compound, space group, method, theoretical band gap [eV]
Ag2ZnF4, Fd-3m, HSE, 2.94